Computed values

tetragonal ordered Cs0.5K0.5Au (P4/mmm, #123) by PET-OMAD-S+D3(BJ) (machine-learned potential) -> energy relative to the composition-weighted average of CsAu and KAu in their Pm-3m forms 20.30 meV atom⁻¹